| Formula | Symmetry | System | Theory | Lowest optical phonon at the zone centre (negative if imaginary) [cm⁻¹] |
|---|---|---|---|---|
| IrSb | P63/mmc | +1.2% uniaxial strain along [1-100] | HSE | 44.69 |